Simulation summary

Compound  Symmetry  Case  Theory  Remark  Result
amorphous HfO2 with 6.7 OH per nm²  -  (cyclopentadienyl)tris(dimethylamido)hafnium adsorbed on a full inhibitor layer of butanethiol (bound by BuSH + OH* → C4H9S* + H2O; 3.3 per nm²), 1.19 nm² cell, gas at 10 Pa  transition-state theory on HSE06-D3(BJ)//r2SCAN+rVV10  not checked against measurements; one patch of a glass that a learned potential made; with estimated vibrations  log10 of the equilibrium fractional coverage by the intact molecule at 250 °C, ignoring reactions -7.6
low quartz (silica)  -  complex of substitutional Zr on the Si site and an O-site vacancy, charge -1, spin 1/2, about C1 symmetry, nucleus: Si with 4 O at 1.58 to 1.63 Å, 3.27 Å from the atom with the most spin  hybrid DFT (HSE06)  the isotropic part lacks core polarization  ²⁹Si A-tensor principal component of least magnitude -18.4 MHz; middle principal silicon-29 HFC value by magnitude -18.8 MHz; ²⁹Si A-tensor eigenvalue of greatest magnitude -21.9 MHz
gaseous Al(NEt2)  -  name: (diethylamido)aluminium  CCSD(T)//ωB97X-D3(BJ)  -  first vertical ionization energy 7.89 eV
BePd₂  I4/mmm, tetragonal  r2SCAN structure  PBEsol + Boltzmann transport with a constant mean free path  the same calculation in r2SCAN missed its lab check; a component's sign depends on the scattering that is assumed  normal Hall coefficient at 295 K (low field along a, negative for n-type conduction) -0.780 ×10⁻¹⁰ m³/C; RH (ordinary, B → 0, B ∥ c, T = 295 K, negative if electron-like) 1.50 ×10⁻¹⁰ m³/C; direction-averaged initial slope dρ_H/dB of the ordinary Hall resistivity at 295 K (negative if electron-like) -0.021 ×10⁻¹⁰ m³/C
zinc-blende GeSi  F4̄3m, cubic  W interstitial, ordered model, neutral  PBEsol (partly with r2SCAN force constants) + T-matrix and Boltzmann transport  the same calculation in r2SCAN missed its lab check; from a small supercell, whose images affect the defect strongly; the real, disordered material conducts heat much less well; the force constants are rough  lattice thermal conductivity at 300 K for a defect concentration of 1 × 10¹⁷ cm⁻³ 108 W/(m·K); kL (300 K, defect conc. 1e18 cm⁻³) 102 W/(m·K); lattice thermal conductivity (LTC) with 1 × 10^19 defects/cm^3 at T = 300 K 72.3 W/(m·K); phonon thermal conductivity at 300 K and a defect density of 1 × 10²⁰ cm⁻³ 31.1 W/(m·K); phonon thermal conductivity at 300 K and a defect density of 1 × 10²¹ cm⁻³ 10.6 W/(m·K)
α-tellurium dioxide  -  substitutional Cl on the O site  DD-RSH-CAM  the host's gap may be too wide; this method missed its lab check  (-/+) defect level above the top of the valence band 3.34 eV; (-/+) defect level below the bottom of the conduction band 1.59 eV
gaseous Fe(C4H6)(CO)2⁺  -  doublet, cation of: (butadiene)dicarbonyliron  ωB97M-V//ωB97X-D3(BJ)  a ground state's spin is unsure  Eel(quartet) − Eel(doublet) 0.02 eV
gas-phase dissociation Ru(EtCp)Et(CO)⁺ → RuEt(CO) + EtCp⁺  -  -  ωB97M-V//ωB97X-D3(BJ)  not checked against measurements; a ground state's spin is unsure  0 K dissociation energy 5.14 eV
hydrogen-passivated silicon (001) 2×1 surface with one buried C atom just under the reaction site  -  reaction Ge2H6(g) + H* → GeH3* + GeH4(g) (exchange with a surface group; the molecule's Ge atom gives one of its own H atoms to the leaving group, and takes the surface's) at a surface Si atom, 2.36 nm² cell  ωB97M-V//r2SCAN+rVV10  not checked against measurements  E_ads of the unreacted molecule (negative = bound) -0.48 eV; reaction energy after desorption of the gaseous product, relative to the separated reactants -0.14 eV; reaction energy excluding product desorption (separated reactants to adsorbed products) -0.35 eV; desorption energy of the volatile product 0.21 eV
InGaZnO₄ with an amorphous structure  -  O atom (bonded to 1 In and 2 Ga; 3.49 Å from the defect) at an O vacancy holding one H (charge -1; as H on metal; the missing O was bonded to 2 Ga and 1 Zn; nearest metals Ga at 1.9 Å, Zn at 2.5 Å, Ga at 2.9 Å, Ga at 3.1 Å and In at 3.6 Å)  DFT (r2SCAN)  not checked against measurements; a learned potential made the glass; metals trap two of the electrons, and in HSE06 such forms are almost never as stable as charge +1; includes a lasting rearrangement of the glass; without the cell's charged background, about 0.2 eV higher per unit of positive charge; with the core hole its sign may differ  ΔEB(O 1s, initial state) with respect to the pristine-film O average -0.26 eV; O 1s binding energy shift without final-state effects, relative to the same atom in the absence of the defect -0.06 eV
ZrPtSi  Pnma  r2SCAN structure, axes b < a < c  HSE06 + Boltzmann transport with a constant relaxation time  the same calculation in r2SCAN missed its lab check on Hall coefficients for a constant mean free path; its Fermi surface is small, so slight doping could change this greatly; the mean Hall coefficient's sign depends on the scattering that is assumed  normal Hall coefficient at 295 K (low field along a, negative for n-type conduction) -205 ×10⁻¹⁰ m³/C; 295 K ordinary Hall coeff. (low field, B along b, − for electrons, + for holes) 49.0 ×10⁻¹⁰ m³/C; RH (ordinary, B → 0, B ∥ c, T = 295 K, negative if electron-like) 45.8 ×10⁻¹⁰ m³/C; direction-averaged initial slope dρ_H/dB of the ordinary Hall resistivity at 295 K (negative if electron-like) -36.6 ×10⁻¹⁰ m³/C
a free-standing (-111) film of 5 cation layers cut from monoclinic (P21/c) ZrO2  -  2×1 cell, bare  r2SCAN+rVV10  not checked against measurements  interlayer spacing between cation layers 1 and 2 (numbered from the surface, averaged over both faces) 3.177 Å; interlayer spacing between cation layers 2 and 3 (numbered from the surface, averaged over both faces) 3.167 Å